PBE0-D3(BJ)//ωB97X-D3(BJ) gives gaseous IrCp(SMe2) (name: (cyclopentadienyl)(dimethyl sulfide)iridium) (remark: a ground state's spin is unsure) a triplet energy relative to the singlet (without ZPE) of 0.12 eV.
HISS predicts that the point defect H_{i} in hexagonal lanthana [No. 164] (net spin moment: 0 μB for charge +1, 1 μB for charge 0) (remark: one charge is never the lowest (negative U)) has a mass-weighted atomic displacement between the relaxed +1 and 0 charge states of 2.89 amu^½ Å and a largest single-atom relaxation between charge states +1 and 0 of 0.12 Å.
RPBE ΔSCF on r2SCAN+rVV10 geometries gives a surface Ru atom (bonded to O and 9 Ru, and to Br of the adsorbate; 1.2 Å below the adsorbate-free surface's top heavy atom; one of 3 alike) beside intact adsorbed HfBr4 on (2×2)-O/Ru(0001) (0.25 ML, hcp hollow) (at a coverage of 0.99/nm²) (remark: its lab check passed, but had no case like this; partly dissociated, with a bond stretched by over 18%; a bond of the surface opens) a Ru 3d5/2 binding energy (referenced to the Fermi level, calibrated to one measured line) of 280.07 eV and a Ru 3d5/2 binding energy shift relative to the substrate peak of 0.07 eV.
rev-vdW-DF2 predicts that the reaction cyclo[CH(SiH3)CHCHCHCH]* → cyclo[CH(SiH2)CHCHCHCH]* + H* on Si-terminated C54-TiSi2(111) has a Si-H bond length in the transition state (breaking bond) of 1.75 Å, a rigid-slab imaginary frequency at the first-order saddle point, given as a positive number of 46 cm^-1, a q_ads(TS), net Bader charge of -0.33 e and a ZPE(TS) − ZPE(reactant state) of -0.04 eV.
DD-r2SCAN predicts that Pt on Ga's site in zinc-blende GaAs [F-43m] (net spin 0 μB at charge -1 and 1 μB at charge -2) (remark: the spin is unsure) has a (2−/−) level relative to the valence band maximum of 1.13 eV and a (2−/−) level's depth below the conduction band minimum of 0.22 eV.
RPBE//r2SCAN+rVV10 gives the reaction Mg* + 2 F* + H2(g) → Mg vacancy + MgHF(g) + HF(g) at a top Mg atom (originally bonded to 5 F) on MgF2(110) slab (lateral cell area of 1.58 nm²) (remark: r2SCAN+rVV10 missed its lab check on which materials etch) an overall reaction energy per atom removed of 5.91 eV.
harmonic transition-state theory on RPBE//rev-vdW-DF2 gives the reaction Ta(N(CH3)2)* + H* → Ta* + HN(CH3)2* on Al-terminated Al3Ta(110) (remark: the saddle is only one stage's, and another may be higher; DFT didn't follow the whole path) a lg(kf/s⁻¹) at 200 °C, site-normalised, unit coverages of -2.9, a lg(kf/s⁻¹) at 300 °C, site-normalised, unit coverages of -0.2, a lg(kf/s⁻¹) at 400 °C, site-normalised, unit coverages of 1.6 and a log10 of the reverse rate constant in s⁻¹ at 300 °C, per site at unit coverages of 7.3.
scalar-relativistic MP2 predicts that the oxygen–hafnium neutral-atom pair in isolation (lowest state found, referenced to the free atoms) (remark: not checked against measurements) has a V(r = 0.2 Å) of 9071.8 eV, a V(r = 0.25 Å) of 5532.3 eV, a V(r = 0.3 Å) of 3590.2 eV, a V(r = 0.35 Å) of 2396.2 eV, a V(r = 0.4 Å) of 1642.9 eV and a V(r = 0.45 Å) of 1160.4 eV.
HSE06 at r2SCAN's lattice predicts that Hf_{Si}-O_{N} in beta-silicon nitride [No. 176] (charge -3, C1 but nearly Cs symmetry, atom: the defect's O, with 1 Si and 1 Hf as neighbours) has a highest local vibrational mode (LVM) frequency with only this atom allowed to move of 826 cm^-1.
DD-PBE0 predicts that F_i in a-In-Zn-O (In:Zn = 5:1) (at a site where it rests at charge -1 as a fluoride ion, with F bonded to In at 2.16 Å, In at 2.40 Å, In at 2.47 Å, In at 2.50 Å, Fermi level at the conduction band minimum, against ½F2) (remark: a learned potential made the glass; not checked against measurements; one site in one model) has a defect formation energy, q = -1 of -2.52 eV.
r2SCAN ΔSCF predicts that an In atom (with a share of the trapped electrons; neighbours O at 2.09, 2.20, 2.37 and 2.59 Å; nearest metal Ga at 2.75 Å; 2.71 Å from the defect) at interstitial H (charge -1; as a hydroxyl; nearest metals Zn at 2.2 Å, In at 2.6 Å, Ga at 2.6 Å, In at 2.7 Å and In at 2.8 Å) in amorphous phase of InGaZnO4 (3 K/ps quench) (remark: not checked against measurements; a learned potential made the glass; metals trap two of the electrons, and in HSE06 such forms are almost never as stable as charge +1; includes a lasting rearrangement of the glass; without the cell's charged background, about 0.2 eV higher per unit of positive charge) has a ΔBE(In 3d) relative to the In mean in the defect-free film of -0.45 eV.
ωB97M-V//ωB97X-D3(BJ) gives gaseous MnMe(CO)4 (name: tetracarbonyl(methyl)manganese) (remark: a ground state's spin is unsure) a cation energy change on optimisation from the neutral molecule's geometry of -0.69 eV.
r2SCAN+rVV10 gives the reaction OH* + EtSH → SEt* + H2O (surface group's replacement) on hydroxylated m-ZrO2(-111) with 4.5 bridging OH groups per nm² (1.33 nm² slab cell) (remark: not checked against measurements; the product isn't quite the equation's) a reaction energy ΔE, separated reactants → separated products of -0.20 eV, a reaction energy ΔE, separated reactants → adsorbed products (before desorption) of -1.29 eV and a desorption energy of the gaseous product of 1.09 eV.
r2SCAN+rVV10 predicts that a shorted capacitor of wurtzite GaN (0001) between N-ended MoN(0001) electrodes (8 cation planes thick, NiAs-type MoN strained to fit the film, abrupt single-domain model) (remark: the same calculation in HSE06 missed its lab check; an electrode reconstructed; carriers spilled into the film in r2SCAN+rVV10, so barriers and fields reflect a pinned band edge, not the interface; in GaN, electron barriers came out too high and hole barriers too low) has a conduction-band offset from the electrode Fermi level (P away from the interface) of -0.74 eV, an electron barrier height for polarization directed toward the interface of 1.64 eV, a hole Schottky barrier height with polarization pointing away from the interface of 3.00 eV and a hole barrier height for polarization directed toward the interface of 0.62 eV.
r²SCAN gives GaN:Si (P6_3mc, N_Si = 6.1×10²⁰ cm⁻³, substitutional on 1.39% of the Ga sublattice) (neutral dopants in a periodic supercell, undoped r2SCAN lattice parameters, without SOC) (remark: not checked against measurements) a valence band edge shift due to doping (lowest split component) of -0.359 eV, a spectral weight of the lowest VBM-derived level of 8 %, a ΔE on doping of the 2nd-lowest split VBM level of -0.005 eV and a spectral weight of the second-lowest sublevel of the split valence band edge of 89 %.
r2SCAN+rVV10 gives the reaction O-WF5* + AlEt3 → O-WEtF4* + AlEt2F (ligand swap with a co-reactant; following O-H* + WF6 → O-WF5* + HF; the grafted W is bonded to one O of the surface) on α-cristobalite SiO2(101) with 4.9 single Si-OH groups per nm² (1.63 nm² slab cell) (remark: the saddle covers only part of the step) a zero-point energy correction to the activation energy from the adsorbed state of 0.00 eV and a zero-point correction to ETS, with the separated reactants as the zero of energy of 0.00 eV.